{"compound": "tetragonal MoGe2", "system": "electron carriers", "method": "r2SCAN + spin-orbit coupling", "remark": "The undoped crystal's own electrons and holes change the coefficient by 10 μV/K or more up to 10²¹ per cm³ at 300 K, up to 10²¹ at 600 K and up to 10²¹ at 900 K, and the second set's often at heavier doping and lower temperature too. Those values hang on the overlap, and on giving electrons and holes the same relaxation time. HSE06 gives these bands no gap", "Seebeck coefficient at 300 K (doping 1e+18 per cm³) [μV/K]": -13, "Seebeck coefficient at 300 K (doping 1e+19 per cm³) [μV/K]": -14, "Seebeck coefficient at 300 K (doping 1e+20 per cm³) [μV/K]": -16, "Seebeck coefficient at 300 K (doping 1e+21 per cm³) [μV/K]": -33}
{"compound": "YSbF8", "space_group": "P21/m", "system": "electrons", "method": "HSE06 + spin-orbit coupling", "Seebeck coefficient at 300 K (doping 1e+18 per cm³) [μV/K]": -477, "Seebeck coefficient at 300 K (doping 1e+19 per cm³) [μV/K]": -282, "Seebeck coefficient at 300 K (doping 1e+20 per cm³) [μV/K]": -112, "Seebeck coefficient at 300 K (doping 1e+21 per cm³) [μV/K]": -29}